Calculated properties

We ran hybrid DFT (HSE06) on Zn2Cu [#129] and found that its theoretical electronic band gap is 0.00 eV. When W5Pb [#65] is calculated with hybrid DFT (HSE06), the theoretical electronic band gap is 0.00 eV. When ordered Sr0.5Ca0.5Sb2 [#2] is calculated with AM05, the theoretical electronic band gap is 0.00 eV. We ran hybrid DFT (HSE06) on RbCaH2F [#123] and found that its theoretical electronic band gap is 4.25 eV.